formula, symmetry, case, method, remark, result
trigonal CrWCN(11-20), No. 156, 4.2 Å film, PBEsol+SOC, -, D(E) averaged from about 0.2 eV below to about 0.2 eV above EF 0.678 states/eV per atom; maximum local spin moment 0.485 Bohr magnetons; maximum absolute site-resolved orbital moment m_orb 0.005 Bohr magnetons
ScAgAs2, -, "(101)-oriented film, about 11 Å thick (on the ordered crystal's own axes), with Li for the outermost Ag", TASK, -, D(E) averaged from about 0.2 eV below to about 0.2 eV above EF 0.333 states/eV per atom
tetragonal HgSb2, No. 141, -, HSE12s, doubtful, D(E) averaged from about 0.2 eV below to about 0.2 eV above EF 0.302 states/eV per atom
orthorhombic Zr3GaO(1 0 0), No. 63, 3.5 Å film, r²SCAN, -, D(E) averaged from about 0.2 eV below to about 0.2 eV above EF 1.064 states/eV per atom